| crystal | space group | method | result |
|---|---|---|---|
| Ba₃Hf₂O₇ | I4/mmm | r²SCAN | phonon thermal conductivity κph in the direction where it is highest, from the Boltzmann equation with r2SCAN at 300 K 5.10 W m⁻¹ K⁻¹ |
| Ba₂Bi₂O₂Te₃ | C2/m | r2SCANh | heat of formation -1.57 eV/atom |
| CaCu₁₀Zn₂ | Fmmm | anisotropic Eliashberg theory in r2SCAN | anisotropic Eliashberg Tc (r2SCAN, with any spin-orbit correction) 0.0 K |
| ZrNbO₄ | C2/m | r2SCAN+rVV10 | cell volume per atom 13.9 Å3/atom |